With r²SCAN, we obtain for BeAg2GeO4 (space group I-4) a formation energy of -1.48 eV per atom. With PET-OMat-S (machine-learned potential), we obtain for trigonal BiMn2F9 (space group P-3m1, No. 164) a bulk modulus of 78 GPa. With LDA, we obtain for tetragonal Mg3Lu4Al (space group P4/mmm, No. 123) (-1.2% biaxial strain in the (001) plane) a density of states within about 0.2 eV of the Fermi level of 0.862 states/eV per atom. Calculations on hexagonal CoAl3 (space group P63/mmc, No. 194) (+2.25% uniaxial strain along [0001], other dimensions held) with PBEsol+DMFT yield a largest lasting moment of a d shell in the paramagnet of 0.056 μB, a largest instantaneous moment of a d shell of 1.318 μB and a mass enhancement of the quasiparticles of 1.121. With SCAN+rVV10, we obtain for tetragonal CoIn3Ni4 (space group P4/mmm, No. 123) a density of states within about 0.2 eV of the Fermi level of 0.609 states/eV per atom, a spin polarisation near the Fermi level of -33.25 % and a largest spin moment on one atom of 2.020 μB. Calculations on rhombohedral As4Te3 (space group R-3m, No. 166) with rev-vdW-DF2 yield a density of states within about 0.2 eV of the Fermi level of 0.078 states/eV per atom. With HSE, we obtain for tetragonal Na5CuN2 (space group I4/mmm, No. 139) (at 6 GPa) (remark: doubtful) a calculated smallest direct gap of 0.920 eV. Calculations on tetragonal Cs2TaOCl5 (space group I4mm, No. 107) with MACE-MPA-0 (machine-learned potential) yield a volume of 32.7 Å³ per atom. Calculations on Pu2C3-type Y2C3 (at 4 GPa) with r²SCAN yield a lattice constant a of 8.161 Å, a density of 5.226 g/cm³, a mean distance to the nearest neighbour of 1.793 Å, a shortest distance from Y to its first shell of neighbours of 2.485 Å, a longest distance from Y to its first shell of neighbours of 2.793 Å and a change in volume of -2.952 %. In the lab, Y2C3 (Pu2C3 type, I-43d) shows a density of 5.09 g/cm³ (X-ray density; prepared at 70 kbar, 1300 C, X-ray diffraction). In the lab, Y2C3 (Pu2C3 type, I-43d) at ambient pressure shows a = 8.226 Å. With LDA (VWN), we obtain for monoclinic Fe2RuNi2Cu (space group C2, No. 5) (spins up-up-down) a density of states within about 0.4 eV of the Fermi level of 1.217 states/eV per atom, a spin polarisation near the Fermi level of -1.43 %, a largest spin moment on one atom of 2.139 μB and an energy relative to the parallel start of 46.21 meV per Fe atom. With MS-B86bl, we obtain for cubic CsVCl6 (space group F-43m, No. 216) (remark: doubtful) an electron effective mass of 6.12 electron masses. Calculations on rhombohedral Co3Pd2 (space group R-3m, No. 166) (spins alternating (11-20) planes) with SOGGA11 (remark: doubtful: it includes the strain energy of another functional's geometry) yield an energy relative to the ferromagnetic start of 237.6 meV per Co atom. Calculations on trigonal Al2B6N5P3 (space group P3m1, No. 156) (+2% uniaxial strain along [1-100], other dimensions held) with GFN1-xTB (tight binding) yield an energy relative to the unstrained cell of 3.780 meV/atom and a uniaxial stress, positive in tension of 6.154 GPa. With PET-OMat-S (machine-learned potential), we obtain for cubic RuPt3 (space group Pm-3m, No. 221) a volume of 15.2 Å³ per atom. Calculations on tetragonal Ti4O5 (space group I4/m, No. 87) (+1% uniaxial strain along [001]) with GFN1-xTB (tight binding) yield a density of states within about 0.2 eV of the Fermi level of 2.207 states/eV per atom, an energy relative to the unstrained cell of 0.228 meV/atom and a uniaxial stress, positive in tension of 0.940 GPa. Calculations on orthorhombic MnFe3Co2Pd4 (space group Pmm2, No. 25) with GGA-PBEsol (remark: doubtful: a reported test of magnetic order or of stability may not show what is said of it) yield a magnetic moment of 1.03 μB per atom. With r²SCAN, we obtain for Mn3Co2PtNi2 (space group Fmm2) (remark: doubtful: it relaxed to a cell whose proportions differ from the given one's by over 8%) a transverse speed of sound in a polycrystal of 2.736 km/s and an elastic Debye temperature of 390.7 K. Calculations on beta-tridymite SiO2 (space group P63/mmc, No. 194) (+1.5% shear strain between [11-20] and [0001]) with SevenNet-l3i5 (machine-learned potential) yield an energy relative to the unstrained cell of 0.551 meV/atom and a shear stress of 0.681 GPa. Calculations on orthorhombic Mg3Be2Se4Te (space group Imm2, No. 44) with GGA-PBEsol yield a hole mass (harmonic mean over directions) of 0.566 m_e. Calculations on orthorhombic RhSn2 (space group Cmce, No. 64) with GGA-PBEsol yield a calculated band gap of 0.00 eV. Measurements on RhSn2 (C16, I4/mcm) find a band gap of 0 eV (a metal, no gap). With optB88-vdW, we obtain for cubic TiNi4Au (space group F-43m, No. 216) (at 10 GPa) a volume of 12.0 Å³ per atom. With HSE, we obtain for monoclinic C12H28NiP2Se4 (space group P21/c, No. 14) (at 4.5 GPa) (remark: doubtful) a hole mass (harmonic mean over directions) of 4.776 m_e. With r2SCAN+D3(BJ), we obtain for NbW3S3Se5 (space group P3m1) (at 1 GPa) a change in volume of -1.995 %. Calculations on monoclinic Lu3ZrRu4 (space group C2/m, No. 12) with MACE-MPA-0 (machine-learned potential) yield a formation energy of -0.54 eV per atom. Calculations on trigonal BaIrRhO6 (space group P312, No. 149) with HSE (remark: doubtful) yield a calculated band gap of 0.34 eV. With GGA-PBEsol, we obtain for tetragonal In2MoO6 (space group I-42m, No. 121) a shear modulus (Hill average) of 46.62 GPa, a Young's modulus (Hill average) of 126.4 GPa, an elastic constant C11 of 180.3 GPa, an elastic constant C12 of 138.9 GPa and an elastic constant C13 of 109.9 GPa. Calculations on Ag4Cd2SiGeSe4Te4 (space group C2) with HSE yield a calculated smallest direct gap of 1.243 eV and a hole mass (harmonic mean over directions) of 0.290 m_e. Calculations on tetragonal PbCrF6 (space group I4/mmm, No. 139) (on the lattice of PbMoF6) with r²SCAN yield a magnetic moment of 0.25 μB per atom. Calculations on cubic Pd2CoSn (space group F-43m, No. 216) with PBEsol+SOC yield a density of states within about 0.2 eV of the Fermi level of 1.207 states/eV per atom, a largest spin moment on one atom of 1.278 μB and a largest orbital moment on one atom, in size of 0.122 μB. Calculations on rhombohedral Sb6AlN3As4 (space group R3m, No. 160) with HSE yield a density of states within about 0.4 eV of the Fermi level of 0.158 states/eV per atom. Calculations on cubic TaIrCoZn (space group F-43m, No. 216) with GGA-PBEsol yield a lowest optical phonon at the zone centre (negative if imaginary) of 167.7 cm⁻¹. Calculations on monoclinic Be4Mg2SeTe5 (space group Cm, No. 8) (at 3 GPa) with GGA-PBEsol yield a volume of 23.3 Å³ per atom.